DFT results

Q: What does r2SCAN+rVV10 give for the etch step *AlBr + *Br → AlBr2(g) (the Al is an adatom, and takes Br from the terrace) on Al(111) with 0.9 Br per nm² on its terrace (1.10 nm² cell) (remark: not checked against measurements; the open-shell product is less sure)?
A: The energy of reaction with the products at infinite separation is 1.98 eV and the desorption energy of the gaseous reaction product is 2.29 eV.

Q: What does harmonic transition-state theory on RPBE//rev-vdW-DF2 give for the reaction Al(acac)* → Al* + acac* on Al/Ni-terminated NiAl(110) (acac: acetylacetonate)?
A: The lg(k_fwd/s⁻¹) at 200 °C is -9.6, the lg(k_fwd/s⁻¹) at 300 °C is -5.6, the lg(k_fwd/s⁻¹) at 400 °C is -2.8 and the log₁₀(k_−1/s⁻¹), reverse step, per site with θ = 1 for each reacting adsorbate, T = 300 °C is 10.0.

Task: estimate the HSE06 on r2SCAN+rVV10 geometries result for wurtzite-structure Al0.83Sc0.17N with 8.33% of its cation sites occupied by Lu (cell relaxed to zero stress, single Al36Sc8Lu4N48 SQS, lowest-energy polarization inversion path found with no imposed uniformity, 48 f.u.) (remark: not checked against measurements).
Answer: barrier height for polarization switching 62.2 meV per formula unit

Q: What does r2SCAN ΔSCF on r2SCAN+rVV10 geometries give for a C atom (in C10H31N5Ta; bonded to 3 H and N; one of 10 alike) of reacted Ta(NMe2)5 (turned into C10H31N5Ta (with H from the slab, on O)) on amorphous Al2O3 surface at a coverage of 7.2 OH per nm² (areal coverage of 0.45 per square nanometer) (remark: not checked against measurements; one small patch, and a learned potential made the glass; the surface is metastable, as it has a lower form; other products may be lower)?
A: The core-level C 1s binding-energy shift (relative to C bonded to 3 H and N in gaseous Ta(NMe2)5) is 0.05 eV, the initial-state part of the C 1s shift (relative to C bonded to 3 H and N in gaseous Ta(NMe2)5) is 0.66 eV and the final-state (screening) part of the C 1s shift (relative to C bonded to 3 H and N in gaseous Ta(NMe2)5) is -0.61 eV.

Task: estimate the r²SCAN result for the fcc Rh(111) / 1 atomic plane of bcc W(110) / fcc Rh(111) junction (bottom layer first, near-coincidence cell with 6, 5 and 6 surface unit cells, strain no more than 2.6%, twist angles between neighbouring crystals' close-packed directions θ1 = 19°, θ2 = 19°, leads mutually twinned) (remark: this method missed its lab check; an idealized interface; a layer is distorted or partly rebuilt; it has moments that may be an artifact).
Answer: Dupré work of adhesion of the W/upper Rh interface 6.08 J/m2

Task: estimate the scalar-relativistic r2SCAN result for an isolated pair of neutral He and Mg atoms (lowest electronic state found, the interaction energy over the bare nuclei's repulsion) (remark: not checked against measurements).
Answer: screening function at an interatomic distance of 0.25 Å 0.286, screening function at an interatomic distance of 0.3 Å 0.237, screening function at an interatomic distance of 0.35 Å 0.203, screening function at an interatomic distance of 0.4 Å 0.178, screening function at an interatomic distance of 0.45 Å 0.159 and screening function at an interatomic distance of 0.5 Å 0.142

Q: What does RPBE//rev-vdW-DF2 give for PF3 adsorbed on Ni/Si-terminated NiSi(111) precovered with 13.0 Si per nm² (1.54 nm² cell) (remark: the same calculation in rev-vdW-DF2 missed its lab check on clean surfaces; the search may have missed a lower arrangement of the layer; the clean surface's cell may differ in width)?
A: The E_ads − E_ads(clean surface), positive if weaker is 0.56 eV.

Task: estimate the ωB97M-V//ωB97X-D3(BJ) result for gaseous SbS (name: antimony monosulfide).
Answer: proportion of Sb 5p character in the vertically ionised molecular orbital 69 %, proportion of S 3p character in the vertically ionised molecular orbital 30 % and rms radius of the hole orbital for vertical ionization 1.9 Å

Q: What does RPBE//r2SCAN+rVV10 give for the etch reaction AlF3(s) + 3 Hacac(g) → Al(acac)3(g) + 3 HF(g) of AlF3 (bulk) (space group R-3c) (remark: only r2SCAN+rVV10 has a lab check's verdict)?
A: The overall reaction energy, normalized per atom removed is 1.61 eV.

Task: estimate the r2SCAN+rVV10 result for HNMe2 adsorbed on bare rutile TiO2(110) (adsorbed as the whole molecule, 0.87 per square nanometre).
Answer: surface deformation energy 0.33 eV, deformation energy of the adsorbate 0.04 eV, interaction energy of the deformed adsorbate and surface -2.14 eV and non-local van der Waals contribution to the adsorption energy -0.35 eV

Q: What does HSE06 (relaxed in HSE06) give for a-In-Zn-O (In:Zn = 1:1) containing an H_i defect (independent structural model 6 with 162 atoms) (remark: a learned potential made the glass; the activation energy is too high, to judge by measurements; the highest saddle's energy is only estimated)?
A: The effective long-range hopping barrier with the deepest site as energy zero, charge +1 is 1.18 eV.

Q: What does transition-state theory on ωB97M(2)//PBE0-D3(BJ) give for the gas-phase reaction V(NEtMe)4 + NH3 → V(NH2)(NEtMe)3 + HNEtMe (remark: not checked against measurements; the barrier from the reactants' complex may be much higher)?
A: The log10 of the pseudo-first-order rate constant in s⁻¹ at 100 Pa of co-reactant and 200 °C is -6.2, the log10 of the pseudo-first-order rate constant in s⁻¹ at 100 Pa of co-reactant and 300 °C is -4.9 and the log10 of the pseudo-first-order rate constant in s⁻¹ at 100 Pa of co-reactant and 400 °C is -3.9.

Q: What does HSE06 on r2SCAN geometries give for a Zn atom (neighbours O at 1.89, 1.89, 1.97 and 2.27 Å; nearest metal Zn at 2.52 Å; 2.69 Å from the defect) at an O vacancy (charge +1; the missing O was bonded to 1 Ga and 3 Zn; nearest metals Ga at 1.7 Å, Zn at 1.9 Å, Zn at 2.2 Å, Zn at 2.7 Å and Zn at 3.3 Å) in amorphous Ga-Zn-O with Ga:Zn = 1:5 (remark: not checked against measurements; a learned potential made the glass; the structure isn't a minimum in HSE06; the isotropic part lacks core polarization; this form is never the stable one in HSE06)?
A: The isotropic HFCC of ⁶⁷Zn is -6.2 MHz, the principal value of A(⁶⁷Zn) with the smallest magnitude is -5.7 MHz, the intermediate-magnitude ⁶⁷Zn A-tensor principal component is -6.2 MHz and the principal ⁶⁷Zn hyperfine coupling constant of largest magnitude is -6.6 MHz.

Q: What does LAK on r2SCAN geometries give for an O atom (bonded to 3 Ga; 3.48 Å from the defect) at an O vacancy holding one H (charge +1; as H on metal; the missing O was bonded to 3 Ga; nearest metals Ga at 1.7 Å, Ga at 1.9 Å, Ga at 2.5 Å, Ga at 3.1 Å and Ga at 3.5 Å) in amorphous Ga2O3 (a-Ga2O3) (remark: such values missed their lab check; a learned potential made the glass)?
A: The C_Q(¹⁷O) is 5.43 MHz.

Task: estimate the PBEsol result for tetragonal (P42/nmc) ZrO2 with Ce on 37.5% of the cation sites (stress-free, one quasi-random Zr20Ce12O64 cell) (remark: not checked against measurements).
Answer: tr(ε∞)/3 6.50

Task: estimate the RPBE//r2SCAN+rVV10 result for the reaction OctPO3H2 → C8H18O3P* + H* (by O-H scission; OctPO3H2 = octylphosphonic acid) on bare Mo(110) (1.54 nm² cell) (remark: not checked against measurements).
Answer: reaction energy with the products still adsorbed and the surface annealed, referenced to the separated reactants -1.65 eV